Simulation summary

SevenNet-l3i5 (machine-learned potential) gives PtV2P2Br2 in C2/m, no. 12 a mean atomic volume of 19.6 Å³/atom.
CHGNet 0.3.0 (machine-learned potential) gives ordered GaSb0.25As0.75 in R3m, no. 160 a mean atomic volume of 25.2 Å³/atom.